First-principles data

near-interface C_O plus H in an a-HfO2/a-In2O3 stack, 2.3 Å into the amorphous In2O3 from interface 1 | HSE06 hybrid DFT (remark: one site in one model; one charge is only metastable; the glass itself may hold the carrier; the passivant doesn't stay bonded at the defect; a nearby site is lower; a lower state of another sort isn't counted; includes a wider rearrangement of the stack; an unsure charge correction; its depth differs with its charge; this method missed its lab check) | ε(+7/+5) − E_VBM, a-In2O3 2.99 eV